{"formula": "wurtzite MnTe", "sg": "P63mc", "case": "(11-20) surface, 6.6 Å film", "xc": "PBEsol", "remark": "not the ground state", "magnetic moment per atom [μB/atom]": 2.48}
{"formula": "Hf2Cr2C3", "sg": "C2/m", "case": "(001) slab, 4.8 Å film", "xc": "HSE03", "remark": "doubtful", "work function Φ [eV]": 3.81}